HSE06 predicts that orthorhombic As3Ba2Nb (Pnma, No. 62) has a theoretical band-gap energy of 0.86 eV. r²SCAN gives Lu2ReAl3 (P63/mmc) a theoretical band-gap energy of 0.00 eV. HSE06 gives Pr2CuO4 (Cmce) (remark: 4f levels left out) a theoretical band-gap energy of 3.33 eV. evGW0 gives orthorhombic Al2LiMg2PTe4 (C2221, No. 20) a theoretical band-gap energy of 2.19 eV. r2SCAN+rVV10 predicts that KBaPtBi (Ama2) has a theoretical band-gap energy of 0.45 eV. DD-r2SCANH with spin-orbit coupling predicts that Cu3ZnAl2Si5AsP12 (I-4) has a theoretical band-gap energy of 1.36 eV. HSE06 predicts that Tl8Ge5O14 (R-3c) has a theoretical band-gap energy of 3.16 eV. GGA-PBEsol gives tetragonal B3CuIr4 (I4/mcm, No. 140) a theoretical band-gap energy of 0.00 eV. DD-r2SCANH predicts that Na2Ti3O7 (P21/m) has a theoretical band-gap energy of 5.79 eV. Measurements on it find an optical gap of 3.7 eV (pristine, undoped, UV-vis diffuse reflectance). r2SCAN+rVV10 gives GdSc22NbTe12Se24 (Pm) a theoretical band-gap energy of 0.40 eV. HSE06 predicts that rhombohedral Al2Sb2Se3Yb4 (R-3m, No. 166) has a theoretical band-gap energy of 0.69 eV. HSE06 gives triclinic Mn13O39Pb7Sr6 (P1, No. 1) a theoretical band-gap energy of 0.96 eV. HSE06 predicts that tetragonal ordered Hg0.5Cd0.5Te (I-42m, No. 121) has a theoretical band-gap energy of 1.70 eV. HSE06 gives CsNdS2 (R-3m) (remark: 4f levels left out) a theoretical band-gap energy of 3.00 eV. HSE06 gives orthorhombic Ba3Ge4Se (Pnma, No. 62) a theoretical band-gap energy of 1.47 eV. HSE06 gives monoclinic K3NbS3Te (Pm, No. 6) a theoretical band-gap energy of 2.47 eV. HSE06 gives cubic Bi3S6Sc (Ia-3, No. 206) a theoretical band-gap energy of 2.51 eV. DD-r2SCANH with spin-orbit coupling predicts that triclinic Al3Be2Li3S10Zn2 (P1, No. 1) has a theoretical band-gap energy of 5.57 eV. HSE06 gives tetragonal CsSi (I41/acd, No. 142) a theoretical band-gap energy of 1.71 eV. DD-RSH-CAM with spin-orbit coupling predicts that monoclinic BiHO6Se2 (Cc, No. 9) has a theoretical band-gap energy of 5.38 eV. DD-RSH-CAM with spin-orbit coupling gives BiGeBO5 (P31) a theoretical band-gap energy of 5.12 eV. HSE06 gives Mg15GaTe16 (C2/m) a theoretical band-gap energy of 2.51 eV. HSEsol gives tetragonal BeHg4Se5 (I-4, No. 82) a theoretical band-gap energy of 0.57 eV. HSE06 predicts that hexagonal Ga2Se4Zr (P63/mmc, No. 194) has a theoretical band-gap energy of 1.16 eV.